Compound, System, Method, Remark, Result
gas-phase dissociation GaMeBr → GaMe + Br, -, ωB97M-V//ωB97X-D3(BJ), not checked against measurements, bond dissociation energy (BDE) at 0 K 2.25 eV
P substituting for one Si atom at a depth of 0.4 Å in Si-terminated ZrSi₂(021), axes c < a < b, rev-vdW-DF2, -, P height above the topmost atoms of the clean surface -0.49 angstrom; P displacement from the ideal lattice site 0.08 angstrom; P–Si NN distance 2.44 angstrom; P–Zr NN distance 2.72 angstrom; Bader charge of the phosphorus atom -1.05 e; largest shift in a host atom's position 0.07 angstrom
ZnCl₂⁻ formation from gaseous ZnCl₂(OH₂) by electron-induced dipolar dissociation with loss of H₂O⁺, -, r²SCAN-D4//ωB97X-D3(BJ), not checked against measurements, thermochemical threshold at 0 K 11.73 eV
clean copper (111) surface, "reaction HfCl4 → HfCl3* + Cl* at a full inhibitor layer of ethanol (bound by EtOH → C2H5O* + ½ H2; 4.7 per nm²), A = 1.48 nm², P = 10 Pa", transition-state theory on rev-vdW-DF2//r²SCAN+rVV10, "not checked against measurements; from a constrained structure, not a true saddle; includes a rearrangement of the surface; the inhibitors move aside, over an unknown barrier; the top may be a constrained point on the way into the layer; with estimated vibrations", "Arrhenius parameter Ea for the rate constant from the adsorbed state at 250 °C 0.54 eV; base-10 logarithm of the unimolecular rate constant from the adsorbed state in s⁻¹ at 250 °C 8.8; log10 kr (reverse reaction, kr in s⁻¹) at 250 °C -11.1; log10 γ (γ = reaction probability per collision) at 250 °C -5.7"
reduced-density amorphous InGaZnO₄ (ρ = 5.53 g cm⁻³), "O atom (bonded to 1 In, 1 Ga and 1 Zn at 1.82 to 2.26 Å), no defects, quench #2", r²SCAN with semicore states, such values missed their lab check; a learned potential made the glass, ¹⁷O quadrupole coupling constant (C_Q) 4.76 MHz
gas-phase reaction GeH3F → GeH2F + H, -, a collision-limit estimate on ωB97M-V//PBE0-D3(BJ), not checked against measurements, log10 of the upper limit to the high-pressure-limit rate constant (s⁻¹) at 200 °C -21.3; log10 of the upper limit to the high-pressure-limit rate constant (s⁻¹) at 300 °C -14.6; log10 of the upper limit to the high-pressure-limit rate constant (s⁻¹) at 400 °C -9.8
dissociative electron capture by gaseous CO₂ to give CO + O⁻, -, ωB97M-V//ωB97X-D3(BJ), not checked against measurements, thermochemical threshold at 0 K 3.97 eV
exchange reaction TiF₄(g) + SiH₂Cl₂(g) → TiHF₃(g) + SiHCl₂F(g), -, ωB97M-V//ωB97X-D3(BJ), -, Eckart tunnelling factor κ at 100 °C for the highest TS 1; Eckart tunnelling factor κ at 200 °C for the highest TS 1; Eckart tunnelling factor κ at 300 °C for the highest TS 1; Eckart tunnelling factor κ at 400 °C for the highest TS 1